Computed values

crystal, space group, case, theory, remark, result
Ta5W(101) slab, C2/m, -, r2SCAN+rVV10, -, surface energy 3.03 J/m2
FeSbTe, P21/c, "neutral iron-site vacancy, μ_Fe at the Fe-rich limit", r²SCAN, -, formation energy 0.85 eV
ordered In1.5Ga0.5O3, Ia-3, -, HSE06, -, calculated least direct gap 2.87 eV; calculated band gap with spin-orbit coupling 2.79 eV; density 6.94 g/cm³; energy above competing phases 45 meV/atom
Al6Mn, Cmcm, -, r²SCAN, -, volume 15.1 Å³/atom
Lu2V2O7, C2/m, -, HSE06, -, calculated band gap 1.18 eV
Ge3Y, Cmcm, -, r²SCAN, -, shear modulus 57 GPa; Young's modulus 139 GPa
Ag2MgSiSeS3, Cm, -, r²SCAN, -, density 4.09 g/cm³; energy above competing phases 56 meV/atom; cohesive energy 3.66 eV/atom
Al6Ge5, R-3c, -, DD-r2SCANH with spin-orbit coupling, -, excess of the least direct gap over the band gap by DD-r2SCANH 0.31 eV
In3Mg9Sr, C2/m, -, r²SCAN, -, bulk modulus 40 GPa
Al4W11(032) slab, P-1, -, r²SCAN, -, work function 4.82 eV
TiVO4, Pc, -, r2SCAN+U+rVV10, -, largest atomic moment 0.75 μB; magnetisation 0.19 T; lead of parallel spins over the best other order 1.4 meV per magnetic atom
Tb18DyOs35Si36, C2, -, r²SCAN, -, density 11.69 g/cm³; energy above competing phases 29 meV/atom; states at Fermi level 0.51 per eV per atom
CaZn, Cmcm, -, r²SCAN, -, formation energy -0.26 eV/atom
Nb4CuSi, P4/mcc, (310) surface, r²SCAN, -, work function 3.81 eV
GdNi5(11-20) slab, P6/mmm, -, r²SCAN, -, surface energy 2.10 J/m2
Ca3Cl8Tl2, C2/m, -, r²SCAN, -, net magnetic moment 0.00 μB/atom
CsCl-type RuSi(100) slab, -, -, PBEsol, -, work function 4.62 eV
3C-CSi, -, -, G0W0@r2SCAN, -, "calculated excess of the least direct gap over the band gap by G0W0, before the exciton 3.45 eV"
Au2GeSSe2, Cmc21, -, r2SCAN+rVV10, -, calculated band gap 0.00 eV
Se4V2Zr, Cm, -, r²SCAN, -, net magnetic moment 0.00 μB/atom
Co7GeO48Sr16Te8, P-1, -, r2SCAN+U, the magnetic order is undecided, largest atomic moment 2.62 μB; magnetisation 0.03 T; lead of parallel spins over the best other order -12 meV per magnetic atom
CCr9Pt18, I4/mmm, spin-restricted, r²SCAN, -, density 17.27 g/cm³; cohesive energy 5.14 eV/atom; states at Fermi level 0.839 per eV per atom
Ag4CdTb(100) slab, F-43m, -, r²SCAN, -, surface energy 1.08 J/m2
Ag2PbHgTe3S, Cm, (22-1) surface, r2SCAN+rVV10, -, surface energy 0.35 J/m2
CaO12Pd3V4(211) slab, Im-3, -, r²SCAN, -, surface energy 0.84 J/m2
Ag7Cd4Ge4InS16, P1, -, r²SCAN, -, shear modulus 13 GPa; Young's modulus 36 GPa
FeGeMn2N(111) slab, P4/mmm, -, r²SCAN, perhaps lowered by a distortion, surface energy 1.26 J/m2
Nb3Sb2Te5, P42/mnm, (211) surface, r²SCAN, -, work function 4.64 eV
InIrO4, P2/c, -, r²SCAN, -, volume 11.8 Å³/atom
InAlO3, P63/mmc, "face: (1 0 0), atoms: as cut", a search for surface states (r2SCAN), -, calculated part of the gap that surface states fill 2.05 eV; calculated reach of filled surface states into the gap 0.88 eV; calculated reach of empty surface states into the gap 1.17 eV
Pr2Pt4Zn3, Cmce, -, r2SCAN+rVV10, 4f moments left out, net magnetic moment 0.00 μB/atom
AsS, Pbcn, interstitial hydrogen atom, "the study of a defect (r2SCAN+rVV10, against HSE06's band edges)", -, "defect's formation energy in mid-gap, under the growth that favours it 1.27 eV"